Calculated properties

* In2O3 in Pbca, -3% biaxial strain parallel to (001): DFT-PBE electron effective mass 0.15 mₑ; vs measured: unstrained In2O3 (cubic, Ia-3): electron mass 0.3 m_e
* Cd4SSe2Te in Pm, +1.5% [010] uniaxial strain: DFT-PBE electron effective mass 0.06 mₑ
* CsLuS2O8 in C2/m, +1% biaxial strain parallel to (100): DFT-PBE electron effective mass 0.54 mₑ
* HfTi3O8 in Immm, +1.5% [010] uniaxial strain: DFT-PBE (remark: doubtful) electron effective mass 1.07 mₑ
* Ga4Al2P3As3 in Cm: DFT-PBE electron effective mass 0.09 mₑ
* Sc2InBN4 in P2/m: DFT-PBEsol (remark: doubtful: the gap is so narrow that the bands may be inverted) electron effective mass 0.29 mₑ
* Rb3Au3Sb2 in R-3m, -1.5% [0001] uniaxial strain: PBEsol+D3(BJ) electron effective mass 0.15 mₑ
* Ba3ZrSn2O9 in P-3m1: DFT-PBE electron effective mass 0.33 mₑ